Simulation summary

| formula | space group | theory | result |
|---|---|---|---|
| PdTeI2 | P-1 | r²SCAN+rVV10 | effective mass of electrons 0.42 m₀ |
| orthorhombic CaCuScTe2S | Cmcm | r2SCAN | computed min. direct gap (incl. SOC) 0.71 eV |
| monoclinic PbWF5 | C2/c | r²SCAN+U | hull distance 26 meV per atom; volumetric mass density 6.53 g cm⁻³ |
| La2Pd2Sb | P4/mbm | r2SCAN | ρλ product along the least favorable axis 34.4 ×10⁻¹⁶ Ω m² |